At the r²SCAN with spin–orbit coupling level, AgSr2As in Fm-3m, No. 225 shows a valence-band spin splitting of 0.00 meV, a k-linear spin-splitting coefficient of the valence band of 0.00 eV Å, a magnitude of the conduction-band spin splitting of 0.00 meV and a conduction-band spin-splitting constant α of 0.00 eV Å.
At the r²SCAN with spin–orbit coupling level, S4N2 in P42nm, No. 102 shows a valence-band spin splitting of 0.00 meV and a magnitude of the conduction-band spin splitting of 0.00 meV.
According to r²SCAN with spin–orbit coupling, C5H5CuN4 in Pca21, No. 29 has a valence-band spin splitting of 3 meV and a magnitude of the conduction-band spin splitting of 0.00 meV.
At the r²SCAN with spin–orbit coupling level, TaNaO3 in Cmcm, No. 63 shows a valence-band spin splitting of 0.00 meV, a k-linear spin-splitting coefficient of the valence band of 0.00 eV Å, a magnitude of the conduction-band spin splitting of 0.00 meV and a conduction-band spin-splitting constant α of 0.00 eV Å.
According to r²SCAN with spin–orbit coupling, CdLaCsBr6 in P-31c, No. 163 has a valence-band spin splitting of 0.00 meV, a k-linear spin-splitting coefficient of the valence band of 0.00 eV Å, a magnitude of the conduction-band spin splitting of 0.00 meV and a conduction-band spin-splitting constant α of 0.00 eV Å.
According to r²SCAN with spin–orbit coupling, AuFr5H4 in Immm, No. 71 has a valence-band spin splitting of 0.00 meV, a k-linear spin-splitting coefficient of the valence band of 0.00 eV Å, a magnitude of the conduction-band spin splitting of 0.00 meV and a conduction-band spin-splitting constant α of 0.00 eV Å.
At the r²SCAN with spin–orbit coupling level, Sr3As14 in P21/c, No. 14 shows a valence-band spin splitting of 0.00 meV, a k-linear spin-splitting coefficient of the valence band of 0.00 eV Å, a magnitude of the conduction-band spin splitting of 0.00 meV and a conduction-band spin-splitting constant α of 0.00 eV Å.
At the r²SCAN with spin–orbit coupling level, Ti3Ac2Cs2O10 in I4/mmm, No. 139 shows a valence-band spin splitting of 0.00 meV, a k-linear spin-splitting coefficient of the valence band of 0.00 eV Å, a magnitude of the conduction-band spin splitting of 0.00 meV and a conduction-band spin-splitting constant α of 0.00 eV Å.
At the r²SCAN with spin–orbit coupling level, BaHgGeS4 in Ama2 shows a valence-band spin splitting of 0.00 meV, a magnitude of the conduction-band spin splitting of 0.00 meV and a conduction-band spin-splitting constant α of 0.07 eV Å.
According to r²SCAN with spin–orbit coupling, C36H30Ge2O2 in P-1, No. 2 has a valence-band spin splitting of 0.00 meV, a k-linear spin-splitting coefficient of the valence band of 0.00 eV Å, a magnitude of the conduction-band spin splitting of 0.00 meV and a conduction-band spin-splitting constant α of 0.00 eV Å.
At the r²SCAN with spin–orbit coupling level, Li2Te2O5 in Pccn shows a valence-band spin splitting of 0.00 meV, a k-linear spin-splitting coefficient of the valence band of 0.00 eV Å, a magnitude of the conduction-band spin splitting of 0.00 meV and a conduction-band spin-splitting constant α of 0.00 eV Å.
At the r²SCAN with spin–orbit coupling level, SbF5 in I4/m, No. 87 shows a valence-band spin splitting of 0.00 meV, a k-linear spin-splitting coefficient of the valence band of 0.00 eV Å, a magnitude of the conduction-band spin splitting of 0.00 meV and a conduction-band spin-splitting constant α of 0.00 eV Å.
At the r²SCAN with spin–orbit coupling level, BaB2F8 in R-3m, No. 166 shows a valence-band spin splitting of 0.00 meV, a k-linear spin-splitting coefficient of the valence band of 0.00 eV Å, a magnitude of the conduction-band spin splitting of 0.00 meV and a conduction-band spin-splitting constant α of 0.00 eV Å.
According to r²SCAN with spin–orbit coupling, C6H12N2O5 in C2/c, No. 15 has a valence-band spin splitting of 0.00 meV, a k-linear spin-splitting coefficient of the valence band of 0.00 eV Å, a magnitude of the conduction-band spin splitting of 0.00 meV and a conduction-band spin-splitting constant α of 0.00 eV Å.
According to r²SCAN with spin–orbit coupling, Na2CdSiS4 in I-4 has a valence-band spin splitting of 0.00 meV and a magnitude of the conduction-band spin splitting of 0.00 meV.
According to r²SCAN with spin–orbit coupling, YHSe in P-6m2 has a valence-band spin splitting of 0.00 meV and a magnitude of the conduction-band spin splitting of 0.00 meV.